crystal & system & functional & remark & silicon-chlorine distance in the activated complex (bond being broken) [Å] & magnitude of the imaginary frequency at the transition state in the rigid-slab approximation [cm⁻¹] & net atomic Bader charges summed over the adsorbate in the transition state [e] & zero-point energy correction to the forward activation energy [eV] \\
\hline
elementary step SiCl$_{2}$N(CH$_{3}$)$_{2}$* → SiClN(CH$_{3}$)$_{2}$* + Cl* at the Si/Ti-terminated (0001) surface of Ti$_{5}$Si$_{3}$ & - & rev-vdW-DF2 & the program warned about an electronic state; the barrier may be too low, as DFT didn't follow the whole path & 2.73 & 32 & -0.97 & -0.03 \\
SiCl$_{4}$* dissociating into SiCl$_{3}$* and Cl* on Ru/Si-terminated RuSi (CsCl type) (110) precovered with 2.1 trimethylenemethane per square nanometre & 0.97 nm² cell, tmm: trimethylenemethane & rev-vdW-DF2 & DFT didn't follow the whole path & 2.25 & 117 & -0.33 & -0.03 \\